First-principles data

compound & space group & system & functional & remark & result \\
\hline
LaCu2P2 & P-3m1 & - & DFT (PBEsol) & - & E_form -0.7 eV/atom \\
cesium antimonide (Cs₂Sb) & Pnma, #62 & (110) surface, 8.8 Å film & HISS & - & electron affinity (EA) 1.2 eV \\
strontium tantalum oxide (Sr₃Ta₂O₇) & I4/mmm, #139 & substitutional vanadium impurity at the tantalum site, 1 in 4 & PBEsol+DMFT & - & highest long-lived on-site d-electron moment in the paramagnetic (PM) phase 2.832 Bohr magnetons; maximum instantaneous local moment of a d shell 2.958 Bohr magnetons \\
GeSi₅ & P6̄m2, #187 & As_Si defect (site 2 of 5), 1 in 40 & WC & doubtful & net magnetic moment of the simulation cell (spin only) 0.000 Bohr magnetons; highest spin moment of any atom 0.000 Bohr magnetons \\
titanium tantalum antimonide (TiTaSb) & I4/mmm, #139 & neutral Ta_Ti defect, 30-atom cell & r2SCAN meta-GGA & - & mean radial shift ⟨Δr⟩ of the defect's first neighbours (negative if inward) 0.016 angstrom; maximum host-atom displacement 0.037 angstrom \\
Rb₂HgGeSe₄ & I4̄2m, #121 & - & r2SCAN meta-GGA & - & mean atomic volume 30 Å^3/atom \\
In₆P₃AsSb₂ & Pm, #6 & neutral As_In defect (site 4 of 6), 24-atom cell, from the pure elements & DFT (PBEsol) & - & formation energy E_f 1.5 eV \\
(110) alpha-LiBi surface & - & 16.5 Å film & vdW-DF-C09 & - & vacuum work function 3.7 eV \\
zirconium iridium silicide (ZrIr₂Si) & Cmcm, #63 & (001) surface, 13.8 Å film & r²SCAN+SOC & - & surface formation energy 2.9 J m-2 \\
Na₂CdGeSe₄ & I4̄, #82 & Sb_Ge defect, 1 in 4 & DFT-LDA & - & net magnetic moment of the simulation cell (spin only) 0.917 Bohr magnetons; highest spin moment of any atom 0.093 Bohr magnetons \\
FrAsH & C2/m, #12 & neutral V_H defect, 36-atom cell & HSE06 hybrid DFT & doubtful & theoretical largest energy gap near the Fermi level 0.700 eV \\
cesium potassium mercury arsenide (Cs₂K₂HgAs₂) & R3̄m, #166 & neutral V_K defect, 28-atom cell & BLYP & doubtful & net magnetic moment of the simulation cell (spin only) 0.248 Bohr magnetons; highest spin moment of any atom 0.051 Bohr magnetons \\
ordered AgAlS₁.₅Se₀.₅ & C2, #5 & Cl_S defect (site 1 of 2), 1 in 12 & HLE17 & - & theoretical largest energy gap near the Fermi level 2.453 eV; theoretical HOMO-LUMO gap 0.000 eV \\
hexagonal potassium bismuthide & P6₃/mmc, #194 & - & DFT (PBEsol) & - & theoretical HOMO-LUMO gap 0.089 eV \\
intermetallic NbZn₂Al & P4/mmm, #123 & - & OFR2 & - & average DOS within approximately ±0.4 eV of the Fermi level 0.242 states/eV per atom \\
In4HgTe3 & P2/c & (010) surface, 8.7 Å film & r2SCAN meta-GGA & - & mean NN distance 2.977 angstrom; film thickness (nucleus to nucleus) 7.303 angstrom; shortest nearest-neighbor distance 2.949 angstrom \\
Sc₆Bi₃Te₂S & C2/m, #12 & - & PET-MAD-S 1.6 (machine-learned potential) & - & mean atomic volume 25 Å^3/atom \\
intermetallic Ca₂MgCoRh & C2/c, #15 & - & HSE06 hybrid DFT & doubtful & mean atomic volume 22 Å^3/atom \\
Ba3LiZn2Cd3Ga6 & C2 & - & r2SCAN meta-GGA & - & mean atomic volume 24 Å^3/atom \\
InGeI₃ & Cmcm, #63 & neutral V_In defect, 30-atom cell & TASK & - & theoretical largest energy gap near the Fermi level 2.178 eV; theoretical HOMO-LUMO gap 0.000 eV \\
Sc5Pd4Al & - & (101) film, about 10 Å thick ({510} on the underlying cubic axes) & r²SCAN-L & - & theoretical band gap 0.0 eV \\
(010) HgSbTeI surface & Cm, #8 & 4.2 Å film & DFT (PBEsol) & - & theoretical band gap 1.4 eV \\
(110) Ag₂BiSbSe₄ surface & Imma, #74 & 14.3 Å film & HSE06 hybrid DFT & - & surface formation energy 0.2 J m-2 \\
lanthanum copper iridium germanide (LaCuIrGe₂) & I4̄m2, #119 & - & DFT (PBEsol) & - & bulk modulus B 122 GPa \\